Calculated properties

With RPBE at r2SCAN's lattice, we obtain for the H_i defect in theta-Al2O3 (charge -1, Cs symmetry, local vibrational mode: the 2nd highest of 3) a harmonic vibrational wavenumber of 1774 1/cm.